Computed values

HSE06+TS (on r²SCAN+rVV10's structures) gives Nb2NiS5 (Cmcm) (scheme: MBD-FI, parts: layers) an interlayer binding energy at the HSE06+TS level of 32.3 meV/Å².
HSE06+TS (on r²SCAN+rVV10's structures, with its gain from restacking) predicts that Nb3Te4Se2 (C2/m) (scheme: MBD-FI, parts: layers) has an interlayer binding energy at the HSE06+TS level of 35.29 meV/Å².